Computed values

formula, space group, system, method, result
Y3InO, "P6_3/mmc, No. 194", "H_{i}^{×}, 30-atom host supercell", HSE06, density of states within about 0.4 eV of the Fermi level 0.662 states/eV per atom
CoNi, R-3m, -, PBEsol+DMFT, largest lasting moment of a d shell in the paramagnet 0.835 μB; largest instantaneous moment of a d shell 1.636 μB; mass enhancement of the quasiparticles 2.243